Calculated properties

clean (110) surface of tungsten, reaction HfCp(NMe2)3 → C11H22HfN3* + H* (by C-H scission; HfCp(NMe2)3 = (cyclopentadienyl)tris(dimethylamido)hafnium) at a full inhibitor layer of methanethiol (bound by MeSH → CH3S* + ½ H2; 8.1 per nm²), 1.48 nm² periodic slab model | r²SCAN+rVV10 (remark: not checked against measurements; a product has no bond to the surface, and might desorb) | adsorbed-product state energy with respect to the isolated reactants: 1.10 eV
decomposition of adsorbed AlH(CH3)F to adsorbed AlHF and adsorbed CH3 on Al/Ir-terminated IrAl(110) | r²SCAN+rVV10//rev-vdW-DF2 (remark: this method puts whole depositions too far uphill; a bond is so stretched that an adsorbate may be little more than its pieces) | reaction energy E_rxn, non-interacting separate adsorbates: 0.24 eV